| Crystal | Case | Method | Remark | Transition-state interatomic distance of the As–Ge bond made in the reaction [Å] | Transition-state interatomic distance of the H–Ge bond made in the reaction [Å] | R(As-H) in the transition-state geometry, bond broken [Å] | Lower bound on the size of the imaginary frequency along the reaction coordinate at the TS [cm^-1] |
|---|---|---|---|---|---|---|---|
| clean Ge-terminated Si(001)-(2×1) (three Ge layers) | reaction AsH3(g) → AsH2* + H* (dissociative adsorption) at the two atoms of one dimer (bare Ge and bare Ge), in-plane supercell area 2.36 nm² | r2SCAN+rVV10 | - | 2.47 | 1.99 | 1.71 | 851 |
| clean Ge0.875Sn0.125(001)-(2×1) surface of a layer commensurate with the germanium lattice (−1.9% in-plane strain) | reaction AsH3(g) → AsH2* + H* (dissociative adsorption) at the two atoms of one dimer (bare Ge and bare Ge), in-plane supercell area 2.56 nm² | r2SCAN+rVV10 | one random arrangement of the alloy | 2.47 | 2.01 | 1.69 | 848 |
| otherwise H-passivated Ge(110) surface | reaction AsH3(g) → AsH2* + H* (dissociative adsorption) at two bonded surface atoms (bare Ge and bare Ge), in-plane supercell area 1.36 nm² | r2SCAN+rVV10 | - | 2.47 | 1.98 | 1.73 | 858 |